Computed values

Formula, Space group, Case, Theory, Remark, Result
AgAu2Sb, P4/mmm, on the lattice of InAu2Sb, DFT (PBEsol), -, mean NN distance 2.812 angstrom; mean distance between the silver site and the 6 closest atoms 2.819 angstrom
Ti6CuGa2, P-62m, on the lattice of Sc6CuGa2, r2SCAN meta-GGA, -, mean NN distance 2.837 angstrom; average distance from the Ti site to its first coordination shell 3.121 angstrom
SrCa3Po4, Pm-3m, "+1.5% biaxial strain in the (110) plane, other dimensions held", HSE06 hybrid DFT, -, mean NN distance 3.337 angstrom; shortest Po nearest-neighbour distance 3.337 angstrom; longest Po bond length in the first coordination shell 3.362 angstrom
V2Rh3, I4/mmm, on the lattice of V2Pd3, r2SCAN meta-GGA, -, mean NN distance 2.663 angstrom; mean distance between the rhodium site and the 12 closest atoms 2.733 angstrom
Pd5Sn, C2/m, on the lattice of Au5Sn, r2SCAN meta-GGA, -, mean NN distance 2.930 angstrom; mean distance between the palladium site and the 12 closest atoms 2.967 angstrom
Ni7Si, Fm-3m, "+2.4% uniaxial strain along [111], other dimensions held", DFT (PBEsol), -, mean NN distance 2.448 angstrom; shortest Ni nearest-neighbour distance 2.448 angstrom; longest Ni bond length in the first coordination shell 2.487 angstrom
Ti3Ni2Zn, P4/mmm, +2.25% shear strain between [001] and [110], r2SCAN meta-GGA, -, mean NN distance 2.577 angstrom; shortest Ni nearest-neighbour distance 2.551 angstrom; longest Ni bond length in the first coordination shell 3.111 angstrom
Hf4CO2N, P4/mmm, on the lattice of Ti4CO2N, r2SCAN meta-GGA, -, mean NN distance 2.132 angstrom; mean distance between the hafnium site and the 6 closest atoms 2.137 angstrom
KHSe, P21/m, -, DFT (PBEsol), doubtful, "mean NN distance 1.961 angstrom; a 4.177 angstrom; unit-cell edge length b 5.328 angstrom; ∠(a, c) of the conventional cell 99.03 degrees"
VInSbF6, P3, spins 120° spiral, rev-vdW-DF2, -, mean NN distance 2.120 angstrom
CoFe5, Amm2, on the lattice of CoNi5, DFT (PBEsol), doubtful, mean NN distance 2.439 angstrom; mean distance between the iron site and the 12 closest atoms 2.450 angstrom
Cu3Al2GaSe6, C2, on the lattice of Cu3Al2InSe6, HSE06+D3, -, mean NN distance 2.469 angstrom; mean distance between the gallium site and the 8 closest atoms 2.661 angstrom
HfRh2P2, P-3m1, on the lattice of HfCo2P2, r2SCAN meta-GGA, -, mean NN distance 2.276 angstrom; mean distance between the rhodium site and the 4 closest atoms 2.247 angstrom
cinnabar cadmium telluride, P3121, +1.5% shear strain between [11-20] and [1-100], DFT (PBEsol), -, mean NN distance 2.823 angstrom; shortest Cd nearest-neighbour distance 2.821 angstrom; longest Cd bond length in the first coordination shell 2.835 angstrom
Sb4Te3, R-3m, +5.4% shear strain between [11-20] and [0001], r2SCAN meta-GGA, -, mean NN distance 2.998 angstrom; shortest Sb nearest-neighbour distance 2.918 angstrom; longest Sb bond length in the first coordination shell 3.184 angstrom
In4CuO7, C2/m, on the lattice of Y4CuO7, r2SCAN meta-GGA, -, mean NN distance 2.080 angstrom; average distance from the In site to its first coordination shell 2.268 angstrom
W3Se3S2Te, Cm, +2.25% shear strain between [100] and [010], HSE06+D3, -, mean NN distance 2.462 angstrom; shortest Se nearest-neighbour distance 2.504 angstrom; longest Se bond length in the first coordination shell 2.536 angstrom
La5Ag4Sn, P4/mmm, on the lattice of La5Ag4Al, r2SCAN meta-GGA, -, mean NN distance 3.286 angstrom; mean distance between the tin site and the 8 closest atoms 3.367 angstrom
MgCoIrSn, F-43m, on the lattice of MgRuIrSn, r2SCAN meta-GGA, -, mean NN distance 2.724 angstrom; mean distance between the cobalt site and the 8 closest atoms 2.724 angstrom
AgAs2BiSe6, -, two-dimensional structure, DFT (PBEsol), -, mean NN distance 2.441 angstrom; thickness excluding van der Waals radii 3.584 angstrom; a 6.652 angstrom; mean distance between the arsenic site and the 4 closest atoms 2.391 angstrom
ZrRh6Al, P4/mmm, "+2% biaxial strain in the (001) plane, other dimensions held", r2SCAN meta-GGA, -, mean NN distance 2.720 angstrom; shortest Rh nearest-neighbour distance 2.683 angstrom; longest Rh bond length in the first coordination shell 2.916 angstrom
CaFe2Si2, I4/mmm, "-3% uniaxial strain along [001], other dimensions held", DFT (PBEsol), -, mean NN distance 2.399 angstrom; shortest Fe nearest-neighbour distance 2.242 angstrom; longest Fe bond length in the first coordination shell 2.242 angstrom
MgMnPt2N, P4/mmm, -, DFT (PBEsol), not the ground state; doubtful, mean NN distance 2.166 angstrom; unit-cell parameter c 3.729 angstrom
VRu3, Pm-3m, on the lattice of VCo3, r2SCAN meta-GGA, -, mean NN distance 2.459 angstrom; mean distance between the ruthenium site and the 12 closest atoms 2.459 angstrom
RbIrSbO6, P312, +3.6% shear strain between [11-20] and [0001], r2SCAN meta-GGA, -, mean NN distance 2.053 angstrom; shortest Sb nearest-neighbour distance 2.004 angstrom; longest Sb bond length in the first coordination shell 2.006 angstrom
KLaFeCl6, P312, on the lattice of KYFeCl6, r2SCAN meta-GGA, -, mean NN distance 2.569 angstrom; mean distance between the lanthanum site and the 6 closest atoms 2.769 angstrom
RbKCdO2, I4mm, "+3% biaxial strain in the (001) plane, other dimensions held", HSE06 hybrid DFT, -, mean NN distance 2.283 angstrom; shortest O nearest-neighbour distance 1.972 angstrom; longest O bond length in the first coordination shell 1.973 angstrom
V2W2C3, C2/m, on the lattice of V2Cr2C3, r2SCAN meta-GGA, -, mean NN distance 1.938 angstrom; mean distance between the tungsten site and the 4 closest atoms 2.064 angstrom
CB4Cl6O, R3m, +3% shear strain between [11-20] and [0001], HSE06+D3, -, mean NN distance 1.613 angstrom; shortest C nearest-neighbour distance 1.132 angstrom; longest C bond length in the first coordination shell 1.132 angstrom
Rb2PdPtO4, Amm2, "+2.4% biaxial strain in the (100) plane, other dimensions held", r2SCAN meta-GGA, -, mean NN distance 2.203 angstrom; shortest O nearest-neighbour distance 1.967 angstrom; longest O bond length in the first coordination shell 1.975 angstrom
Mg4Pt2GaPb, P-6m2, on the lattice of Mg4Pt2GaGe, r2SCAN meta-GGA, -, mean NN distance 2.622 angstrom; mean distance between the lead site and the 3 closest atoms 2.521 angstrom
boron antimonide, P42/mnm, +3.6% shear strain between [110] and [001], HSE06 hybrid DFT, -, mean NN distance 2.237 angstrom; shortest Sb nearest-neighbour distance 2.228 angstrom; longest Sb bond length in the first coordination shell 2.293 angstrom